Simulation summary

ZrTiN₂ [I4₁/amd] by DFT-r2SCAN => mean density of states in a window of roughly ±0.4 eV centred on EF 0.424 states/eV per atom
Ta₂Nb₉ [C2/m] by DFT-r2SCAN => mean density of states in a window of roughly ±0.4 eV centred on EF 1.365 states/eV per atom
Ta₆Mo [R3̄m], point defect Zr_Ta (next to 3 Mo and 11 Ta), 1 of 24 replaced by HISS => mean density of states in a window of roughly ±0.4 eV centred on EF 0.875 states/eV per atom
Ta₂W₄Mo [R3̄m], point defect Re_W (next to 3 Mo, 4 Ta and 7 W), 1 of 16 replaced by r2SCAN+rVV10 => mean density of states in a window of roughly ±0.4 eV centred on EF 0.374 states/eV per atom
LuSc₃Nb₄Si₄ [I4mm] by DFT-r2SCAN => mean density of states in a window of roughly ±0.4 eV centred on EF 0.720 states/eV per atom
Hf₄TiCN₄ [I4/m] by DFT-PBEsol => mean density of states in a window of roughly ±0.4 eV centred on EF 0.307 states/eV per atom
Sr₃ZrAl₂O₉ [P3̄m1] by DFT-PBEsol => mean density of states in a window of roughly ±0.4 eV centred on EF 0.561 states/eV per atom
Ti₆PtAu [Pm3̄], point defect V_Au (q = 0), 32 atoms per supercell by AM05 => mean density of states in a window of roughly ±0.4 eV centred on EF 1.272 states/eV per atom
HfWN [P3m1], point defect V_Hf (q = 0), 27 atoms per supercell by vdW-DF3-opt1 => mean density of states in a window of roughly ±0.4 eV centred on EF 0.426 states/eV per atom
Ti2As [Pnma] by r2SCAN+SOC => mean density of states in a window of roughly ±0.4 eV centred on EF 0.778 states/eV per atom
Sc₆Sb₂As₃Te [C2/m], point defect V_Sb (q = 0), 36 atoms per supercell by DFT-PBEsol => mean density of states in a window of roughly ±0.4 eV centred on EF 0.389 states/eV per atom
PtCoO₂ [R3̄m], point defect Lu_Pt, 1 of 7 replaced by MS0 => mean density of states in a window of roughly ±0.4 eV centred on EF 0.214 states/eV per atom